Simulation summary

With DFT (r2SCAN), we obtain for an O atom (bonded to 3 Ga; 2.68 Å from the defect) at interstitial H (charge -1; as a hydroxyl; nearest metals Ga at 2.4 Å, Ga at 2.5 Å, Ga at 2.5 Å, Ga at 2.6 Å and Ga at 2.7 Å) in am-Ga2O3 (remark: not checked against measurements; a learned potential made the glass; metals trap two of the electrons, and in HSE06 such forms are almost never as stable as charge +1; includes a lasting rearrangement of the glass; without the cell's charged background, about 0.2 eV higher per unit of positive charge; with the core hole its sign may differ) an initial-state O 1s binding-energy shift (relative to its element's mean in the defect-free film) of 0.39 eV and an initial-state O 1s binding-energy shift (relative to the same atom without the defect) of -0.31 eV.

With DFT (r2SCAN), we obtain for an O atom (bonded to 3 In and 1 Zn; 3.46 Å from the defect) at an O vacancy holding one H (charge +1; as H on metal; the missing O was bonded to 1 In, 1 Ga and 2 Zn; nearest metals Zn at 2.0 Å, Zn at 2.0 Å, In at 2.5 Å, Ga at 2.9 Å and Ga at 3.2 Å) in amorphous In-Ga-Zn-O (In:Ga:Zn = 3:1:2) (remark: not checked against measurements; a learned potential made the glass; without the cell's charged background, about 0.2 eV higher per unit of positive charge; with the core hole its sign may differ) an initial-state O 1s binding-energy shift (relative to its element's mean in the defect-free film) of 0.31 eV and an initial-state O 1s binding-energy shift (relative to the same atom without the defect) of 0.09 eV.

Calculations on an O atom (bonded to 2 In, 1 Ga and 1 Zn; 3.88 Å from the defect) at interstitial H (charge -1; as H on metal; nearest metals Zn at 1.6 Å, Zn at 1.7 Å, Ga at 2.7 Å, Zn at 3.1 Å and In at 3.1 Å) in amorphous InGaZnO4 of low density (5.24 g/cm³) with DFT (r2SCAN) (remark: not checked against measurements; a learned potential made the glass; usually not the lowest form at this charge; without the cell's charged background, about 0.2 eV higher per unit of positive charge; with the core hole its sign may differ) yield an initial-state O 1s binding-energy shift (relative to its element's mean in the defect-free film) of 0.07 eV and an initial-state O 1s binding-energy shift (relative to the same atom without the defect) of -0.02 eV.

With DFT (r2SCAN), we obtain for an O atom (bonded to 3 In and 1 Ga; 3.14 Å from the defect) at interstitial H (charge -1; as H on metal; nearest metals In at 1.8 Å, In at 2.1 Å, Ga at 3.3 Å, Zn at 3.4 Å and In at 3.6 Å) in amorphous In-Ga-Zn oxide (In:Ga:Zn = 2:2:1) (remark: not checked against measurements; a learned potential made the glass; usually not the lowest form at this charge; without the cell's charged background, about 0.2 eV higher per unit of positive charge; with the core hole its sign may differ) an initial-state O 1s binding-energy shift (relative to its element's mean in the defect-free film) of 0.09 eV and an initial-state O 1s binding-energy shift (relative to the same atom without the defect) of -0.14 eV.